[r²SCAN+rVV10] C18H8Cl2CuI2N2O2 [P21/c, No. 14]: electric field gradient (EFG) V_zz at nitrogen nuclei = -5.31 ×10²¹ V/m², EFG asymmetry parameter η at the N site = 0.02, modulus of the nitrogen nuclear quadrupole coupling e²Qq/h = 2.63 MHz, highest NQR transition frequency for N = 1.98 MHz, electric field gradient (EFG) V_zz at copper nuclei = 2.83 ×10²¹ V/m², EFG asymmetry parameter η at the Cu site = 0.67
[r²SCAN+rVV10] C11H13NO3 [P-1, No. 2]: average volume of carbon atoms by Bader partitioning = 9.0 Å^3, average volume of hydrogen atoms by Bader partitioning = 5.7 Å^3, average volume of oxygen atoms by Bader partitioning = 17.2 Å^3, average volume of nitrogen atoms by Bader partitioning = 14.1 Å^3